## O-deficient site (V_O) with 2 H added, close to the monoclinic HfO2(001)/a-SiO2 interface, m-HfO2 side of interface 1, defect-interface separation 1.5 Å
r2SCAN meta-GGA results
remark: one site in one model; not checked against measurements
binding energy (positive if bound) relative to 2 separate atoms of interstitial H 4.7 Å into the monoclinic HfO2 (Fermi level at mid-gap of monoclinic HfO2): 2.45 eV
binding energy (positive if bound) relative to 2 separate atoms of interstitial H 4.7 Å into the monoclinic HfO2 (Fermi level at the CBM of monoclinic HfO2): 1.84 eV